Computed values

formula	space group	system	theory	remark	result
Bi2RuTiO6	R-3m	-	PBEsol+U	-	calculated Eg 0.00 eV
cubic RuY	Pm-3m	under uniaxial strain of -0.75% in the [111] direction	r2SCAN meta-GGA	-	unit-cell edge length a 3.390 Å; ρ_calc 8.096 g/cc; average nearest-neighbor distance 2.916 Å; min. Y–1NN distance 2.916 Å; first-shell Y bond distance (max.) 2.943 Å; mean transverse strain ε_trans 0.282 %
tetragonal Ga₄RhLa₂Ge₂	I4/mmm	-	HSE06 hybrid DFT	-	density of states within about 0.2 eV of the Fermi energy 0.312 states/eV per atom
rhombohedral SnIr	R-3m	-	PET-OMAD-S (machine-learned potential)	-	ΔEf 0.06 eV atom⁻¹
orthorhombic B₅NPAs₃	Imm2	-	GFN1-xTB (tight binding)	without LO-TO splitting	highest phonon wavenumber at q = 0 (without LO–TO splitting) 827 cm⁻¹
tetragonal CuHg₇	I4/mmm	-	DFT (PBEsol)	-	V/N 21.1 A^3/atom
Sc5SiTe4	I4/m	-	DFT (PBEsol)	-	ΔEf -1.14 eV atom⁻¹
orthorhombic YBaGe₂	Cmcm	-	DFT (PBEsol)	-	ρ_calc 5.764 g/cc; average nearest-neighbor distance 2.874 Å; unit-cell edge length a 4.379 Å; lattice parameter b 14.95 Å; lattice parameter c 6.539 Å; mean Y-site bond distance (CN = 8) 3.077 Å